Crystal, Symmetry, Case, Functional, Result
KLaZr2O6, Pmma, +0.75% biaxial strain in the (001) plane, DFT-PBE, lattice constant a 5.884 Å; lattice constant b 8.399 Å; lattice constant c 5.809 Å; density 5.280 g/cm³; mean distance to the nearest neighbour 2.194 Å; shortest distance from O to its first shell of neighbours 2.066 Å
PbZn2PSb, No. 99, -, DFT-r2SCAN, lattice constant a 4.091 Å; lattice constant c 7.609 Å; density 6.400 g/cm³; mean distance to the nearest neighbour 2.703 Å; shortest distance from P to its first shell of neighbours 2.580 Å; longest distance from P to its first shell of neighbours 2.580 Å
Nb2W2Se5Te3, P3m1, +1% biaxial strain in the (0001) plane, rev-vdW-DF2, lattice constant a 3.496 Å; lattice constant c 26.48 Å; density 7.886 g/cm³; mean distance to the nearest neighbour 2.633 Å; shortest distance from W to its first shell of neighbours 2.571 Å; longest distance from W to its first shell of neighbours 2.744 Å
Nb4AlSiC2, No. 6, under an applied pressure of 20 GPa, DFT-PBEsol, lattice constant a 4.641 Å; lattice constant b 2.997 Å; lattice constant c 7.380 Å; density 7.364 g/cm³; mean distance to the nearest neighbour 2.171 Å